DFT results

Within SevenNet-l3i5 (machine-learned potential), HfSnS$_{4}$ in P-42$_{1}$m is found to have an elastic constant C11 of -138.8 GPa, an elastic constant C12 of 284.8 GPa, an elastic constant C13 of 58.90 GPa, an elastic constant C33 of 125.7 GPa, an elastic constant C44 of 25.35 GPa and a highest zone-centre vibration of the computed cell of 380.0 cm⁻¹.

CoAuAl$_{3}$ in P3m1 was studied in EAM (force field), where its elastic constant C11 equals 63.15 GPa, its elastic constant C12 equals 89.72 GPa, its elastic constant C13 equals 64.26 GPa, its elastic constant C33 equals 137.6 GPa and its elastic constant C44 equals 10.39 GPa.

Within PBEsol, CoCu in P-6m2 is found to have an elastic constant C11 of 344.0 GPa, an elastic constant C12 of 188.5 GPa, an elastic constant C13 of 109.9 GPa, an elastic constant C33 of 350.5 GPa and an elastic constant C44 of 55.14 GPa.

Within MACE-MPA-0 (machine-learned potential), Ti2NBr in P-6m2 is found to have an elastic constant C11 of 271.6 GPa, an elastic constant C12 of 63.07 GPa, an elastic constant C13 of 63.87 GPa, an elastic constant C33 of 294.2 GPa and an elastic constant C44 of -333.0 GPa.

Within PET-OMat-S (machine-learned potential), Ba$_{2}$CoMnO$_{5}$ in P4/mmm is found to have an elastic constant C11 of 199.6 GPa, an elastic constant C12 of 29.85 GPa, an elastic constant C13 of 54.98 GPa, an elastic constant C33 of 169.7 GPa, an elastic constant C44 of 59.60 GPa and a highest zone-centre vibration of the computed cell of 498.1 cm⁻¹.

ScZr$_{2}$TaO$_{8}$ in I-4 was studied in SevenNet-l3i5+D3(BJ) (machine-learned potential), where its elastic constant C11 equals 334.1 GPa, its elastic constant C12 equals 144.3 GPa, its elastic constant C13 equals 73.05 GPa, its elastic constant C33 equals 260.4 GPa, its elastic constant C44 equals -9.18 GPa and its highest zone-centre vibration of the computed cell equals 775.9 cm⁻¹.

Within SevenNet-0 (machine-learned potential), KLiTaNbO6 in R3 is found to have an elastic constant C11 of 107.6 GPa, an elastic constant C12 of 39.73 GPa, an elastic constant C13 of 22.12 GPa, an elastic constant C33 of 164.0 GPa, an elastic constant C44 of -122.5 GPa and a highest zone-centre vibration of the computed cell of 898.8 cm⁻¹.

Within PBE, TiVO$_{4}$ in I-4m2 (remark: doubtful: the cell is unstable against strain in DFT) is found to have an elastic constant C11 of 215.6 GPa, an elastic constant C12 of 270.0 GPa, an elastic constant C13 of 137.2 GPa, an elastic constant C33 of 166.1 GPa and an elastic constant C44 of 47.32 GPa.

TaAg$_{4}$W$_{3}$ in Im-3m was studied in PET-OMat-S (machine-learned potential), where its elastic constant C11 equals 80.34 GPa, its elastic constant C12 equals 240.6 GPa, its elastic constant C44 equals 119.0 GPa and its highest zone-centre vibration of the computed cell equals 193.1 cm⁻¹.

A15 Nb3Pb in Pm-3n was studied in PET-OMat-S (machine-learned potential) (remark: doubtful: the cell is unstable against strain in DFT), where its elastic constant C11 equals 168.4 GPa, its elastic constant C12 equals 114.8 GPa and its elastic constant C44 equals -1.60 GPa.

Within rigid-ion Morse (force field), CaZrO$_{3}$ in P3m1 is found to have an elastic constant C11 of 221.2 GPa, an elastic constant C12 of 272.8 GPa, an elastic constant C13 of 94.09 GPa, an elastic constant C33 of 141.3 GPa and an elastic constant C44 of 81.70 GPa.

Sn3SiGe2C2 in P3m1 was studied in PET-OMat-S (machine-learned potential), where its elastic constant C11 equals 111.3 GPa, its elastic constant C12 equals 49.24 GPa, its elastic constant C13 equals 10.41 GPa, its elastic constant C33 equals 48.33 GPa, its elastic constant C44 equals -5.67 GPa and its highest zone-centre vibration of the computed cell equals 713.9 cm⁻¹.